DFT results

barium copper nickel germanide Ba2CuNiGe6 in Amm2 by SG4 => volume 20.0 A^3/atom
intermetallic PtNiCu2 in P4/mmm by WC => near-Fermi-level density of states (DOS, window half-width ≈ 0.4 eV) 1.383 states/eV per atom